| Compound | System | Theory | Remark | Result |
|---|---|---|---|---|
| isolated slab with 6 metal-atom layers built from bulk ferroelectric Pca21 ZrO₂ in the (010) orientation | polar axis [001], F-substituted surfaces, 1 O per 27 Å² on each face exchanged for 2 F apiece | r2SCAN+rVV10 | not checked against measurements | vertical distance from cation layer 1 to cation layer 2, counted from the surface and averaged over the upper and lower faces 2.342 Å; vertical distance from cation layer 2 to cation layer 3, counted from the surface and averaged over the upper and lower faces 2.708 Å; vertical distance from cation layer 3 to cation layer 4, counted from the surface and averaged over the upper and lower faces 2.342 Å |
| free-standing HfO₂ slab (parent phase: antipolar orthorhombic Pbca, orientation: (211), cation layers: 5) | indexed using lattice parameters 10.0, 5.2 and 5.0 Å, applied biaxial strain of +3%, nothing adsorbed | r2SCAN+rVV10 | not checked against measurements | out-of-plane distance between metal-ion layers 1 and 2, numbered from the termination with the higher vacuum level 2.864 Å; out-of-plane distance between metal-ion layers 2 and 3, numbered from the termination with the higher vacuum level 2.833 Å; out-of-plane distance between metal-ion layers 3 and 4, numbered from the termination with the higher vacuum level 2.850 Å; out-of-plane distance between metal-ion layers 4 and 5, numbered from the termination with the higher vacuum level 2.861 Å |
| a free-standing (11-20) film of 10 cation layers cut from wurtzite (P63mc) ZnO | with 1 NH3 taken up on each face per 29 Å² cell | r2SCAN+rVV10 | not checked against measurements | vertical distance from cation layer 1 to cation layer 2, counted from the surface and averaged over the upper and lower faces 1.440 Å; vertical distance from cation layer 2 to cation layer 3, counted from the surface and averaged over the upper and lower faces 1.666 Å; vertical distance from cation layer 3 to cation layer 4, counted from the surface and averaged over the upper and lower faces 1.592 Å; vertical distance from cation layer 4 to cation layer 5, counted from the surface and averaged over the upper and lower faces 1.627 Å; vertical distance from cation layer 5 to cation layer 6, counted from the surface and averaged over the upper and lower faces 1.604 Å |
| free-standing rs-MgO(210) (bulk space group Fm-3m, thickness of 16 cation layers) | 2×1 supercell, 2 HF adsorbed on each surface per 39 Å² cell | r2SCAN+rVV10 | not checked against measurements | vertical distance from cation layer 1 to cation layer 2, counted from the surface and averaged over the upper and lower faces 0.720 Å; vertical distance from cation layer 2 to cation layer 3, counted from the surface and averaged over the upper and lower faces 1.066 Å; vertical distance from cation layer 3 to cation layer 4, counted from the surface and averaged over the upper and lower faces 0.924 Å; vertical distance from cation layer 4 to cation layer 5, counted from the surface and averaged over the upper and lower faces 0.926 Å; vertical distance from cation layer 5 to cation layer 6, counted from the surface and averaged over the upper and lower faces 0.936 Å; vertical distance from cation layer 6 to cation layer 7, counted from the surface and averaged over the upper and lower faces 0.945 Å |
| a free-standing (111) film of 5 cation layers cut from monoclinic (P21/c) Hf0.5Zr0.5O2 | Hf and Zr in alternate planes, at -3% biaxial strain, bare | r2SCAN+rVV10 | not checked against measurements | out-of-plane distance between metal-ion layers 1 and 2, numbered from the termination with the higher vacuum level 2.892 Å; out-of-plane distance between metal-ion layers 2 and 3, numbered from the termination with the higher vacuum level 2.925 Å; out-of-plane distance between metal-ion layers 3 and 4, numbered from the termination with the higher vacuum level 2.922 Å; out-of-plane distance between metal-ion layers 4 and 5, numbered from the termination with the higher vacuum level 2.895 Å |
| a free-standing (-201) film of 6 cation layers cut from β (C2/m) Ga2O3 | indexed on a 12.2 × 3.0 × 5.8 Å cell, 2×1 cell, with 6 H2O taken up on each face per 45 Å² cell | r2SCAN+rVV10 | not checked against measurements | vertical distance from cation layer 1 to cation layer 2, counted from the surface and averaged over the upper and lower faces 1.817 Å; vertical distance from cation layer 2 to cation layer 3, counted from the surface and averaged over the upper and lower faces 2.881 Å; vertical distance from cation layer 3 to cation layer 4, counted from the surface and averaged over the upper and lower faces 1.828 Å |
| unsupported 6-cation-layer slab model of the rutile (P42/mnm) TiO₂ (100) surface | 2×2 supercell, 3 H₂O adsorbed on each surface per 54 Å² cell | r2SCAN+rVV10 | not checked against measurements | vertical distance from cation layer 1 to cation layer 2, counted from the surface and averaged over the upper and lower faces 2.261 Å; vertical distance from cation layer 2 to cation layer 3, counted from the surface and averaged over the upper and lower faces 2.330 Å; vertical distance from cation layer 3 to cation layer 4, counted from the surface and averaged over the upper and lower faces 2.273 Å |
| 10-cation-layer free-standing (0001) slab of hexagonal wurtzite AlN (P63mc) | 2 by 2 cell, the positive face taking up 3 F⁻ and the negative face the same number of H⁺ for every 33 Å² | r2SCAN+rVV10 | not checked against measurements | d_1,2 (cation layers numbered from the P+ surface) 2.494 Å; d_2,3 (cation layers numbered from the P+ surface) 2.496 Å; d_3,4 (cation layers numbered from the P+ surface) 2.495 Å; d_4,5 (cation layers numbered from the P+ surface) 2.494 Å; d_5,6 (cation layers numbered from the P+ surface) 2.493 Å; d_6,7 (cation layers numbered from the P+ surface) 2.493 Å |
| isolated slab of 7 cation layers cleaved from bulk α-Al₂O₃ (corundum, R-3c) along the (0001) plane | indexed with a = 4.8 Å, b = 4.8 Å, c = 13.0 Å, (2×2) surface cell, unpassivated | r2SCAN+rVV10 | not checked against measurements | vertical distance from cation layer 1 to cation layer 2, counted from the surface and averaged over the upper and lower faces 1.718 Å; vertical distance from cation layer 2 to cation layer 3, counted from the surface and averaged over the upper and lower faces 2.231 Å; vertical distance from cation layer 3 to cation layer 4, counted from the surface and averaged over the upper and lower faces 2.170 Å |